Calculated properties

Ni2Cu7 [P-31m], (10-10) surface, 3.7 Å film by HSE (remark: doubtful) => workfunction 4.21 eV
AlAg2Te3 [Cc], neutral silver-on-aluminum antisite defect, 36-atom cell, from the pure elements by GGA-PBEsol => defect formation enthalpy ΔH_f 1.68 eV
AlCu2CaS4 [I-42m], gallium-on-aluminum substitution, 1 in 4 by PET-MAD-S 1.6 (machine-learned potential) => energy of substitution 1.04 eV
D88 Ti5Si3, copper-on-silicon substitution, 8.33% Cu by r2SCAN-L => N(E) within ~0.4 eV of E_F 0.746 states/eV per atom
VZr4CN4 [Cm], titanium-on-zirconium substitution (site 4 of 4), 1 in 12 by HSE => energy of substitution 0.31 eV
ordered Ga0.75Al0.25Sb [C2221], tin-on-antimony substitution (next to 4 Ga), 1 in 16 by r²SCAN => a 12.28 Å, lattice constant b 12.28 Å, unit-cell parameter c 6.147 Å, average nearest-neighbor distance at the 4-coordinate dopant site 2.618 Å, ΔV/V (per-atom volumes) -0.038 %
Ga6Te5Se, two-dimensional (2D) nanosheet by r2SCAN+D3(BJ)-ATM (remark: doubtful) => conduction band minimum below the vacuum level 3.47 eV
Fe2Yb [P63/mmc] by optPBE-vdW (remark: 4f moments left out) => magnetic moment per atom 1.01 μ_B/atom
Co4Ni [Immm], (001) surface, 6.1 Å film by HSE => magnetic moment per atom 1.73 μ_B/atom
Zn3Si2GeC3S3 [P31m] by GGA-PBEsol => computed band gap 1.33 eV
La7In [Fm-3m], Ga substituting for In, 1 in 4 by r2SCAN+SOC => energy of substitution 0.38 eV
GaPd7As2Te2 [I4/mmm], iodine-on-tellurium substitution, 1 in 4 by HSE => N(E) within ~0.4 eV of E_F 0.273 states/eV per atom
SrTa2O6 [P-31m], (11-20) surface, 10.6 Å film by TM (remark: doubtful: it includes the strain energy of another functional's geometry) => surface energy σ 1.01 J/m2
Ag7PtPd [P-6] by PET-OMAD-S (machine-learned potential) => Hill-averaged shear modulus G_H 32.41 GPa, VRH Young's modulus 89.87 GPa, ω_max(Γ) of the simulation cell 186.2 cm⁻¹, ΔE_mix vs. P-62m Pd2Ag7 and P-62m Pt2Ag7 -0.220 meV atom⁻¹, Voigt-Reuss-Hill Poisson ratio ν_VRH 0.386, polycrystalline longitudinal sound velocity 3.827 km s⁻¹
In2Rh4VNb3 [Amm2] by HISS => computed band gap 0.00 eV
CuLa2LiO2S2 [P-4m2], magnesium-on-copper substitution, 1 in 4 by HSE => computed widest gap in the density of states around E_F 3.134 eV, computed HOMO-LUMO gap 0.000 eV